Calculated properties

According to r2SCAN, Pb2BeMgP4 (I-4, No. 82) has a calculated VBM–CBM gap of 0.48 eV.

According to r2SCAN, In3AlO6 (Cmc21) has a calculated VBM–CBM gap of 1.29 eV.

According to HSE06, PdAg6 (R-3, No. 148) has a calculated VBM–CBM gap of 0.00 eV.

At the HSE06 level, PuIn3 (P4/mmm) (+0.8% biaxial strain in the (001) plane) (remark: not the ground state) shows a calculated VBM–CBM gap of 0.00 eV.